First-principles data

A Zn atom (bonded to 4 O; 3.96 Å from the defect) at an O vacancy holding one H (charge +1; as H on metal; the missing O was bonded to 1 Ga and 2 Zn; nearest metals Zn at 1.8 Å, Ga at 1.8 Å, Ga at 2.8 Å, Zn at 2.9 Å and Zn at 3.4 Å) in amorphous multicomponent oxide with In, Ga and Zn cations in a mole ratio of 1:3:6 was studied in LAK on r2SCAN geometries (remark: such values missed their lab check; a learned potential made the glass), where its quadrupole coupling C_Q of ⁶⁷Zn equals 47.6 MHz.
Within r2SCAN, a Zn atom (bonded to 4 O; to 5 O without the defect; 2.44 Å from the defect) at an O vacancy (charge +2; the missing O was bonded to 1 Ga and 3 Zn; nearest metals Zn at 2.0 Å, Zn at 2.4 Å, Zn at 2.6 Å, Ga at 2.6 Å and Zn at 3.0 Å) in a-Ga-Zn-O (cation ratio Ga:Zn = 1:5) (remark: such values missed their lab check; a learned potential made the glass) is found to have a quadrupole coupling C_Q of ⁶⁷Zn of 28.7 MHz and a field-gradient asymmetry η of 0.80.
A Zn atom (bonded to 4 O; 2.41 Å from the defect) at an O vacancy holding two H (charge 0; as two H on metals; the missing O was bonded to 2 Ga and 2 Zn; nearest metals Zn at 1.7 Å, Ga at 2.0 Å, Ga at 2.2 Å, Zn at 2.4 Å and Zn at 3.5 Å) in a-Ga-Zn-O (cation ratio Ga:Zn = 2:1) was studied in LAK on r2SCAN geometries (remark: such values missed their lab check; a learned potential made the glass; the sign means little, as η is near 1), where its quadrupole coupling C_Q of ⁶⁷Zn equals -23.1 MHz.
Within r2SCAN, a Zn atom (bonded to 5 O; to 4 O without the defect; 2.05 Å from the defect) at an O vacancy holding one H (charge +1; as H on metal; the missing O was bonded to 2 In and 2 Zn; nearest metals Zn at 2.0 Å, In at 2.1 Å, In at 2.1 Å, Ga at 3.7 Å and Ga at 3.7 Å) in amorphous multicomponent oxide with In, Ga and Zn cations in a mole ratio of 5:1:6 (remark: such values missed their lab check; a learned potential made the glass; includes a lasting rearrangement of the glass) is found to have a quadrupole coupling C_Q of ⁶⁷Zn of -26.7 MHz and a field-gradient asymmetry η of 0.80.
Within r2SCAN with semicore states, a Zn atom (bonded to 5 O at 1.97 to 2.33 Å) in amorphous multicomponent oxide with In, Ga and Zn cations in a mole ratio of 2:1:3 (pristine, quenched model 7) (remark: such values missed their lab check; a learned potential made the glass) is found to have a quadrupole coupling C_Q of ⁶⁷Zn of 6.2 MHz.
A Zn atom (bonded to 4 O at 1.95 to 2.11 Å) in a-In-Zn-O (cation ratio In:Zn = 1:5) (pristine, quenched model 4) was studied in r2SCAN with semicore states (remark: such values missed their lab check; a learned potential made the glass), where its quadrupole coupling C_Q of ⁶⁷Zn equals 31.4 MHz.
A Zn atom (bonded to 4 O at 1.89 to 2.08 Å) (the higher in coupling of 2 such) in a-In-Zn-O (cation ratio In:Zn = 1:3) (pristine, quenched model 6) was studied in LAK on r2SCAN geometries (remark: such values missed their lab check; a learned potential made the glass; the sign means little, as η is near 1), where its quadrupole coupling C_Q of ⁶⁷Zn equals -18.4 MHz.
A Zn atom (bonded to 4 O; 2.76 Å from the defect) at an O vacancy (charge +2; the missing O was bonded to 1 Ga and 3 Zn; nearest metals Zn at 2.5 Å, Zn at 2.7 Å, Zn at 2.8 Å, Zn at 2.9 Å and Ga at 3.0 Å) in a-Ga-Zn-O (cation ratio Ga:Zn = 1:2) was studied in r2SCAN (remark: such values missed their lab check; a learned potential made the glass; includes a lasting rearrangement of the glass), where its quadrupole coupling C_Q of ⁶⁷Zn equals 36.1 MHz and its field-gradient asymmetry η equals 0.76.